Simulation summary

r²SCAN+rVV10 gives amorphous Hf50Lu39Si11 oxynitride with 13% N (remark: a learned potential made the glass; this method failed its lab check; its conductivities tend to be low) a Allen-Feldman thermal conductivity (600 K) of 0.844 W/(m K).